First-principles data

Within r²SCAN+U, Sr₂Cr₃O₈(011) surface (No. 2) (O termination above O and SrCr) is found to have a surface energy of 0.75 J/m². CsSbClF₃(100) surface (No. 121) (half a plane of F termination above half a plane of F and Sb₂Cl) was studied in DFT (r2SCAN), where its surface energy equals 0.16 J/m². The (01-12) surface of Cr3N2 (R-3c) (ending in half a plane of Cr over N) was studied in DFT (r2SCAN), where its surface energy equals 1.94 J/m². Within DFT (r2SCAN), YMnSe₃(100) surface (No. 62) (Se termination above Y) is found to have a surface energy of 0.30 J/m². Within DFT (r2SCAN), Sr₂Cu₂ZrS₅(10-1) surface (No. 12) (Cu termination above S) is found to have a surface energy of 0.35 J/m². Within DFT (r2SCAN), the (110) surface of RhSn2 (Cmce) (ending in Sn over Rh) is found to have a surface energy of 1.05 J/m². Within DFT (r2SCAN), Mn₃Co₄Al(114) surface (No. 139) (Mn₃Co₄Al termination above Mn₃Co₄Al) is found to have a surface energy of 2.40 J/m². The (211) surface of CuAl2-type Ta2Ni (I4/mcm) (ending in Ni over Ta) was studied in DFT (r2SCAN), where its surface energy equals 2.78 J/m². HfCoP(210) surface (No. 62) (P termination above Hf) was studied in DFT (r2SCAN), where its surface energy equals 1.98 J/m². AuSeO₃(001) surface (No. 2) (half a plane of Au termination above O) was studied in r²SCAN+rVV10, where its surface energy equals 0.40 J/m². The (100) surface of Co2MnSn (Fm-3m) (ending in half a plane of Co over MnSn) was studied in DFT (r2SCAN), where its surface energy equals 2.02 J/m². Within DFT (r2SCAN), ScFe₆Sn₆(10-11) surface (No. 191) (2 Sn termination above 3 Fe) is found to have a surface energy of 1.07 J/m². Within r²SCAN+rVV10, BaBi₂(100) surface (No. 11) (Ba termination above Bi) is found to have a surface energy of 0.60 J/m². Within DFT (r2SCAN), the (101) surface of Ca2NiO4 (I4/mmm) (ending in half a plane of NiO over O) is found to have a surface energy of 1.14 J/m². A (110)-oriented surface of cesium yttrium pyrophosphate (CsYP₂O₇) (No. 14) (O termination above CsO and Cs) was studied in DFT (r2SCAN), where its surface energy equals 0.51 J/m². Within DFT (r2SCAN), MgBe₂Se₃(010) surface (No. 9) (MgBeSe termination above Se) is found to have a surface energy of 0.52 J/m². Within DFT (r2SCAN), Zr₂CO(10-14) surface (No. 166) (Zr₂CO termination above Zr₂CO) is found to have a surface energy of 1.69 J/m². Within DFT (r2SCAN), NiPdTe(001) surface (No. 62) (Te termination above Pd) is found to have a surface energy of 1.10 J/m². The (100) surface of SmTiO3 (Pnma) (ending in 2 O over Sm) was studied in r²SCAN+U, where its surface energy equals 1.35 J/m². NiPdF₆(10-11) surface (No. 148) (half a plane of Ni termination above F) was studied in r²SCAN+U, where its surface energy equals 0.86 J/m². The (103) surface of Co3Al2Si (P4/mmm) (ending in Co3Al2Si over Co3Al2Si) was studied in DFT (r2SCAN), where its surface energy equals 2.07 J/m². Ag₃BiSe₄(42-1) surface (No. 12) (Se termination above Ag₃BiSe₂) was studied in DFT (r2SCAN), where its surface energy equals 0.35 J/m². Within DFT (r2SCAN), orthorhombic lanthanum indate(100) surface (No. 62) (2 O termination above LaO) is found to have a surface energy of 1.17 J/m². The (010) surface of AgCuNi2F8 (Cmmm) (ending in F over F and AgCuNi2F4) was studied in DFT (r2SCAN), where its surface energy equals 0.34 J/m². Within DFT (r2SCAN), Ba₂ZnO₂F₂(105) surface (No. 139) (half a plane of O termination above BaF) is found to have a surface energy of 0.62 J/m². Nd₃Pt₇Sb₄(010) surface (No. 12) (Nd₃Pt₇Sb₄ termination above Nd₃Pt₇Sb₄) was studied in DFT (r2SCAN), where its surface energy equals 1.10 J/m². ScTi₉N₉(010) surface (No. 2) (half a plane of Ti termination above TiN) was studied in DFT (r2SCAN), where its surface energy equals 2.86 J/m². The (210) surface of Mg3CdSe4 (P-43m) (ending in half a plane of Mg over 2 Se) was studied in r²SCAN+rVV10, where its surface energy equals 0.80 J/m². RhSbO₄(110) surface (No. 109) (2 O termination above RhSb) was studied in DFT (r2SCAN), where its surface energy equals 1.58 J/m². V₅Te₄(001) surface (No. 12) (Te termination above V) was studied in DFT (r2SCAN), where its surface energy equals 0.34 J/m². A (110)-oriented surface of ferrosoferric oxide (Fe₃O₄) (No. 74) (half a plane of Fe termination above Fe₂O₄) was studied in DFT (r2SCAN), where its surface energy equals 1.16 J/m². The (01-12) surface of Sc4PdPt2 (R-3m) (ending in half a plane of Pd over 2 Sc) was studied in DFT (r2SCAN), where its surface energy equals 1.30 J/m².